DFT results

Q: What does PBEsol give for a (110)-oriented film of MoTiGe4 (thickness t ≈ 8 Å (ordered-cell indices))?
A: The density of states within about 0.2 eV of the Fermi energy is 0.583 states/eV per atom.

Q: What does r2SCAN give for a (110) film of YPd2Sn (about 7 Å thick, with Ni for the outermost Pd)?
A: The density of states within about 0.2 eV of the Fermi energy is 0.516 states/eV per atom.

Q: What does r2SCAN give for ZrHf2C2N (P3m1)?
A: The density of states within about 0.2 eV of the Fermi energy is 0.156 states/eV per atom.

Task: estimate the HSE06 result for SnPt3 (P6_3/mmc).
Answer: density of states within about 0.2 eV of the Fermi energy 0.343 states/eV per atom

Q: What does PBEsol give for the (0001) face of AgPt8 (P-31m) (d_slab = 13.6 Å) (remark: doubtful)?
A: The density of states within about 0.2 eV of the Fermi energy is 1.599 states/eV per atom.

Task: estimate the optB88-vdW result for a (100)-oriented film of Zn3AuCa (approx. thickness 8 Å, Pt instead of the outermost Au) (remark: doubtful).
Answer: density of states within about 0.2 eV of the Fermi energy 0.345 states/eV per atom

Q: What does MS-B86bl give for the (10-10) face of Ga3RuCa2 (P6_3/mmc) (d_slab = 14.2 Å)?
A: The density of states within about 0.2 eV of the Fermi energy is 0.579 states/eV per atom.

Q: What does r2SCAN give for the (010) face of GaNi4Ta (C2/m) (d_slab = 15.5 Å)?
A: The density of states within about 0.2 eV of the Fermi energy is 0.634 states/eV per atom.

Task: estimate the LDA result for the (100) face of Pd5Te (Cmmm) (d_slab = 8.1 Å).
Answer: density of states within about 0.2 eV of the Fermi energy 0.953 states/eV per atom

Task: estimate the r2SCAN result for the (11-20) face of Ni3GeSi (P-6m2) (d_slab = 7.6 Å).
Answer: density of states within about 0.2 eV of the Fermi energy 0.501 states/eV per atom

Task: estimate the PBEsol result for Mn5MoV4 (P4/mmm).
Answer: density of states within about 0.2 eV of the Fermi energy 0.513 states/eV per atom

Q: What does r2SCAN+SOC give for PdIrHfSc (F-43m)?
A: The density of states within about 0.2 eV of the Fermi energy is 0.564 states/eV per atom and the average v_F is 4.769 10⁵ m/s.

Q: What does HSE06 give for the (001) face of TaGe (P2_13) (d_slab = 10.2 Å)?
A: The density of states within about 0.2 eV of the Fermi energy is 0.270 states/eV per atom.

Q: What does MS-B86bl give for InNb2Ti2 (C2/m)?
A: The density of states within about 0.2 eV of the Fermi energy is 1.097 states/eV per atom.

Q: What does HSE06 give for the (10-10) face of Nb3Ti3GeSi2 (P-62m) (d_slab = 11.8 Å)?
A: The density of states within about 0.2 eV of the Fermi energy is 0.620 states/eV per atom.

Q: What does HSE06 give for a (010)-oriented film of AlCa2Si (thickness: approx. 11 Å, indexing: ordered cell, substitution: Li for outermost Ca)?
A: The density of states within about 0.2 eV of the Fermi energy is 0.377 states/eV per atom.

Q: What does PBEsol give for the (101) face of Cu4U2As5 (I4/mmm) (d_slab = 3.9 Å)?
A: The density of states within about 0.2 eV of the Fermi energy is 1.461 states/eV per atom, the spin polarization around the Fermi energy is 72.05 % and the largest atomic spin magnetic moment is 1.173 μB.

Task: estimate the HSE06 result for a (110) film of WIr (about 8 Å thick ({100} on the underlying cubic axes), with Pt for the outermost Ir).
Answer: density of states within about 0.2 eV of the Fermi energy 0.428 states/eV per atom

Task: estimate the HSEsol result for the (110) face of Pd2Pt3 (I4/mmm) (d_slab = 5.8 Å).
Answer: density of states within about 0.2 eV of the Fermi energy 1.001 states/eV per atom

Q: What does HSE06 give for the (11-20) face of HfScN (P3m1) (d_slab = 4.8 Å)?
A: The density of states within about 0.2 eV of the Fermi energy is 0.616 states/eV per atom.

Q: What does PBEsol give for the (010) face of Sc6SiTe5 (C2/m) (d_slab = 12.2 Å)?
A: The density of states within about 0.2 eV of the Fermi energy is 0.681 states/eV per atom.

Task: estimate the HSE06 result for the (101) face of Ga4Ba9 (I4/m) (d_slab = 10.4 Å).
Answer: density of states within about 0.2 eV of the Fermi energy 0.701 states/eV per atom

Task: estimate the PBEsol result for Al2InPSb2 (P3m1).
Answer: density of states within about 0.2 eV of the Fermi energy 0.047 states/eV per atom, Voigt–Reuss–Hill shear modulus 27.20 GPa, E_Hill 70.17 GPa, C11 93.56 GPa, C12 36.98 GPa and C13 32.33 GPa

Q: What does r2SCAN+rVV10 give for the (100) face of Co3Si (Pmmn) (d_slab = 5.9 Å)?
A: The density of states within about 0.2 eV of the Fermi energy is 0.761 states/eV per atom, the spin polarization around the Fermi energy is -52.70 % and the largest atomic spin magnetic moment is 1.692 μB.

Q: What does vdW-DF2 give for VTiAs (P4/nmm)?
A: The density of states within about 0.2 eV of the Fermi energy is 0.816 states/eV per atom.

Task: estimate the vdW-DF-cx result for the (100) face of Sr2O5I (C2) (d_slab = 4.5 Å).
Answer: density of states within about 0.2 eV of the Fermi energy 0.339 states/eV per atom

Task: estimate the HSE06 result for the (10-10) face of Cu5Rh (R32) (d_slab = 5.1 Å).
Answer: density of states within about 0.2 eV of the Fermi energy 0.307 states/eV per atom

Q: What does WC give for In4AlPSb4 (Imm2)?
A: The density of states within about 0.2 eV of the Fermi energy is 0.014 states/eV per atom.

Q: What does rev-vdW-DF2 give for HfTaSe (P4/nmm)?
A: The density of states within about 0.2 eV of the Fermi energy is 0.619 states/eV per atom.

Task: estimate the HSE06 result for the (110) face of SnZn2Mg3 (P4/mmm) (d_slab = 11.7 Å).
Answer: density of states within about 0.2 eV of the Fermi energy 0.334 states/eV per atom

Task: estimate the PBEsol result for PdIrLa2 (P4/mmm).
Answer: density of states within about 0.2 eV of the Fermi energy 0.609 states/eV per atom, average v_F 5.092 10⁵ m/s, Voigt–Reuss–Hill shear modulus 19.57 GPa, E_Hill 54.84 GPa, C11 130.9 GPa and C12 74.97 GPa

Task: estimate the PBEsol result for the (001) face of W2VSi6 (C222) (d_slab = 12.9 Å).
Answer: density of states within about 0.2 eV of the Fermi energy 0.484 states/eV per atom